First-principles data

compound	space group	system	method	remark	result
wurtzite-type AlN with scandium on 50% of the cation sites, filling adjoining basal planes sequentially	-	single-domain configuration, supercell of Al24Sc24N48, σij = 0 for all components	DFT (LDA)	-	elastic constant C11 282 GPa; elastic constant C12 127 GPa; elastic constant C13 142 GPa; elastic constant C33 204 GPa; elastic constant C44 69 GPa
bare Cu(111)	-	RuO4 adsorbed on a full inhibitor layer of (dimethylamino)dimethyl(octyl)silane (bound by SiMe2(nOct)(NMe2) → SiC12H28N* + ½ H2; 1.3 per nm²), less one molecule per cell,, 1.48 nm² cell	optB88-vdW//r2SCAN+rVV10	not checked against measurements	non-dissociative adsorption energy (negative if bound) -3.06 eV
strained Ge(001)-2x1:H (−1.5% in-plane, negative for compression)	-	reaction H* + H* → H2(g) (recombinative desorption) at the two atoms of one dimer (Ge-H and Ge-H), periodic surface cell, 2.48 nm²	rev-vdW-DF2//r2SCAN+rVV10	not checked against measurements	reaction energy with products at infinite separation 0.96 eV; energy of reaction to the adsorbed products (desorption not included) 0.90 eV; E_des of the gaseous product 0.06 eV
neutral Sb atom interacting with a neutral I atom in vacuum	-	lowest-lying state found, measured from the free-atom dissociation limit	scalar-relativistic ωB97M-V	not checked against measurements	interaction potential at an internuclear distance of 0.35 Å 9770.0 eV; interaction potential at an internuclear distance of 0.4 Å 6854.3 eV; interaction potential at an internuclear distance of 0.45 Å 4957.1 eV; interaction potential at an internuclear distance of 0.5 Å 3668.3 eV; interaction potential at an internuclear distance of 0.6 Å 2069.0 eV; interaction potential at an internuclear distance of 0.7 Å 1225.8 eV
reaction H2* + Cl* → HCl* + H* on Al-terminated θ-CuAl2(001) precovered with 9.6 Cl per nm²	-	cell cross-section 1.46 nm^2	rev-vdW-DF2	not checked against measurements; the surface itself rearranges; an adsorbed state may be short-lived; the layer has a lower arrangement that the search missed; may include a further rebuilding of the surface	reaction energy for separately adsorbed reactants and products 0.58 eV
the gas-phase dissociative electron attachment e⁻ + CF3C≡CF → CF3CC⁻ + F	-	parent molecule: tetrafluoropropyne	PBE0-D3(BJ)//ωB97X-D3(BJ)	not checked against measurements	0 K thermochemical threshold energy 1.78 eV
loss of Cl⁻ from MoOClI on gas-phase electron attachment to leave neutral MoOI	-	-	PBE0-D3(BJ)//ωB97X-D3(BJ)	not checked against measurements	0 K thermochemical threshold energy 0.90 eV
β-Si3N4(0001) with 6.0 NH2 and 6.0 NH per nm²	-	band of the symmetric N-H stretch of weakly hydrogen-bonded NH2 bonded to Si (one mode per cell) at the reacting site after the step N-H* + HfCp(NMe2)3 → N-Hf(C5H5)(NMe2)2* + HNMe2, 1.5 nm² cell	rev-vdW-DF2	the product may have lower forms	average length of the stretching bonds 1.021 angstrom
wurtzite gallium nitride	P6_3mc	nearest-neighbor P_N–P_N pair, charge +2, atom: N with 4 Ga at 1.91 to 1.99 Å, 3.6 Å from the defect	DFT-r2SCAN	-	ground-state partial charge on nitrogen from Bader analysis -1.58 e; N Bader charge variation ΔQ with respect to the perfect lattice 0.03 e
tantalum carbide	Fm-3m	-	DFT-r2SCAN	-	mean Bader charge on tantalum 2.01 e; mean Bader charge on carbon -2.01 e
the gas-phase dissociative ionization e⁻ + TeHI → TeI + H⁺ + 2 e⁻	-	-	B2GP-PLYP-D3(BJ)//ωB97X-D3(BJ)	not checked against measurements	0 K thermochemical threshold energy 15.99 eV
diamond cubic Si	Fd-3m	interstitial Nb, charge +2, spin 3/2, about Td symmetry, nucleus: Si with 4 Si at 2.35 to 2.36 Å, 6.1 Å from the atom with the most spin, mean of 24 alike	PBEsol on HSE06 geometries	sensitive to the k-mesh	net unpaired spin inside the atomic Voronoi polyhedron 0.012 electrons